Calculated properties

1. (Zn, V)-codoped w-AlN with Zn on 8.33% and V on 4.17% of cation sites, 0 GPa, Al₄₂Zn₄V₂N₄₈ quasirandom supercell, single configuration, one polar domain: r2SCAN+rVV10 (remark: not checked against measurements) stiffness matrix element C11 381 GPa, stiffness matrix element C12 139 GPa, stiffness matrix element C13 111 GPa, stiffness matrix element C33 360 GPa, stiffness matrix element C44 111 GPa
2. wz-AlN with Zr and compensating vacancies on 6.25% and 2.08% of the cation lattice sites, respectively, film orientation (0001), 0% biaxial strain, single quasi-random Al₄₄Zr₃N₄₈ supercell, mono-domain: DFT (LDA) (remark: not checked against measurements) stiffness matrix element C11 358 GPa, stiffness matrix element C12 147 GPa, stiffness matrix element C13 117 GPa, stiffness matrix element C33 305 GPa, stiffness matrix element C44 108 GPa
3. Sc,Ta-codoped polar orthorhombic ZrO₂ (Pca2₁) with 12.5% Sc and 12.5% Ta on the cation sites, mechanically free, single Zr₂₄Sc₄Ta₄O₆₄ SQS, monodomain, long axis as 1, polarization as 3, sign of P taken from the fluorite reference: DFT (LDA) (remark: not checked against measurements) stiffness matrix element C11 392 GPa, stiffness matrix element C22 389 GPa, stiffness matrix element C33 370 GPa, stiffness matrix element C23 130 GPa, stiffness matrix element C13 121 GPa, stiffness matrix element C12 159 GPa
4. polar orthorhombic (Pca21) ZrO2 with Nb on 6.25% of the cation sites and N on 3.12% of the anion sites, stress-free, one quasi-random Zr30Nb2O62N2 cell, single domain, axis 1 the long one and 3 along the polarization as counted from fluorite: r2SCAN+rVV10 (remark: not checked against measurements) stiffness matrix element C11 364 GPa, stiffness matrix element C22 386 GPa, stiffness matrix element C33 381 GPa, stiffness matrix element C23 126 GPa, stiffness matrix element C13 105 GPa, stiffness matrix element C12 137 GPa
5. Pca2₁ Hf₀.₅Zr₀.₅O₂ with 9.38% Ni on cation sites, compensated by vacancies on 4.69% of O sites, mechanically free, single Zr₁₅Hf₁₄Ni₃O₆₁ SQS, monodomain, long axis as 1, polarization as 3, sign of P taken from the fluorite reference: r2SCAN+rVV10 (remark: not checked against measurements) stiffness matrix element C11 336 GPa, stiffness matrix element C22 357 GPa, stiffness matrix element C33 355 GPa, stiffness matrix element C23 123 GPa, stiffness matrix element C13 111 GPa, stiffness matrix element C12 140 GPa
6. AlN (wurtzite), Sc content 25% of cation sites, film orientation (0001), 0% biaxial strain, single quasi-random Al₃₆Sc₁₂N₄₈ supercell, mono-domain: r2SCAN+rVV10 (remark: not checked against measurements) stiffness matrix element C11 333 GPa, stiffness matrix element C12 150 GPa, stiffness matrix element C13 130 GPa, stiffness matrix element C33 248 GPa, stiffness matrix element C44 107 GPa
7. Pca2₁ Hf₀.₅Zr₀.₅O₂ with 12.5% Sm on cation sites, compensated by vacancies on 3.12% of O sites, mechanically free, single Hf₁₄Zr₁₄Sm₄O₆₂ SQS, monodomain, long axis as 1, polarization as 3, sign of P taken from the fluorite reference: r2SCAN+rVV10 (remark: not checked against measurements; the polar phase is strongly distorted) stiffness matrix element C11 337 GPa, stiffness matrix element C22 409 GPa, stiffness matrix element C33 387 GPa, stiffness matrix element C23 141 GPa, stiffness matrix element C13 102 GPa, stiffness matrix element C12 131 GPa
8. polar orthorhombic (Pca21) ZrO2 with La on 6.25% of the cation sites and compensating vacancies on 1.56% of the O sites, stress-free, one quasi-random Zr30La2O63 cell, single domain, axis 1 the long one and 3 along the polarization as counted from fluorite: DFT (LDA) (remark: not checked against measurements) stiffness matrix element C11 366 GPa, stiffness matrix element C22 361 GPa, stiffness matrix element C33 353 GPa, stiffness matrix element C23 128 GPa, stiffness matrix element C13 124 GPa, stiffness matrix element C12 152 GPa
9. wurtzite AlN with Nd on 33.3% of the cation sites, stress-free, one quasi-random Al32Nd16N48 cell, single domain: DFT (LDA) (remark: not checked against measurements) stiffness matrix element C11 217 GPa, stiffness matrix element C12 119 GPa, stiffness matrix element C13 114 GPa, stiffness matrix element C33 234 GPa, stiffness matrix element C44 51 GPa
10. HfO₂, polar orthorhombic Pca21 structure, O sublattice 1.56% vacant with no charge compensation, single-domain (111)-oriented film, 0% biaxial strain, Hf₃₂O₆₃ supercell, axis 1 along the long axis, axis 3 along the polarization referenced to fluorite: DFT-r2SCAN (remark: not checked against measurements) stiffness matrix element C11 390 GPa, stiffness matrix element C22 411 GPa, stiffness matrix element C33 397 GPa, stiffness matrix element C23 131 GPa, stiffness matrix element C13 112 GPa, stiffness matrix element C12 150 GPa
11. In,Ta-codoped polar orthorhombic HfO₂ (Pca2₁) with 12.5% In and 12.5% Ta on the cation sites, mechanically free, single Hf₂₄In₄Ta₄O₆₄ SQS, monodomain, long axis as 1, polarization as 3, sign of P taken from the fluorite reference: DFT-r2SCAN (remark: not checked against measurements) stiffness matrix element C11 315 GPa, stiffness matrix element C22 394 GPa, stiffness matrix element C33 386 GPa, stiffness matrix element C23 128 GPa, stiffness matrix element C13 86 GPa, stiffness matrix element C12 124 GPa
12. polar orthorhombic (Pca21) ZrO2 with Lu on 6.25% of the cation sites and compensating vacancies on 1.56% of the O sites, (001) film at -2% biaxial strain, one quasi-random Zr30Lu2O63 cell, single domain, axis 1 the long one and 3 along the polarization as counted from fluorite: r2SCAN+rVV10 (remark: not checked against measurements) stiffness matrix element C11 423 GPa, stiffness matrix element C22 384 GPa, stiffness matrix element C33 406 GPa, stiffness matrix element C23 146 GPa, stiffness matrix element C13 138 GPa, stiffness matrix element C12 197 GPa
13. wurtzite Al₀.₆₇Sc₀.₃₃N with Be on 6.25% of the cation sites and compensating vacancies on 2.08% of the N sites, 0 GPa, Al₂₉Sc₁₆Be₃N₄₇ quasirandom supercell, single configuration, one polar domain: DFT-HSE06 (remark: not checked against measurements) stiffness matrix element C11 286 GPa, stiffness matrix element C12 133 GPa, stiffness matrix element C13 122 GPa, stiffness matrix element C33 201 GPa, stiffness matrix element C44 92 GPa
14. wurtzite Al0.75Sc0.25N with La on 8.33% of the cation sites, (0001) film at 0% biaxial strain, one quasi-random Al32Sc12La4N48 cell, single domain: r2SCAN+rVV10 (remark: not checked against measurements) stiffness matrix element C11 270 GPa, stiffness matrix element C12 142 GPa, stiffness matrix element C13 118 GPa, stiffness matrix element C33 234 GPa, stiffness matrix element C44 82 GPa
15. Ti-doped polar orthorhombic Hf₀.₅Zr₀.₅O₂ (Pca2₁) with Ti on 6.25% of cation sites, ε_biax = +3%, (001) film, one Hf₁₅Zr₁₅Ti₂O₆₄ SQS, monodomain, axes: 1 long, 3 along P (P = 0 in fluorite): DFT (LDA) (remark: not checked against measurements) stiffness matrix element C11 198 GPa, stiffness matrix element C22 348 GPa, stiffness matrix element C33 334 GPa, stiffness matrix element C23 107 GPa, stiffness matrix element C13 64 GPa, stiffness matrix element C12 46 GPa
16. wurtzite AlN with Sc on 16.7% of the cation sites, (0001) film at +3% biaxial strain, one quasi-random Al40Sc8N48 cell, single domain: DFT (LDA) (remark: not checked against measurements) stiffness matrix element C11 311 GPa, stiffness matrix element C12 125 GPa, stiffness matrix element C13 128 GPa, stiffness matrix element C33 182 GPa, stiffness matrix element C44 124 GPa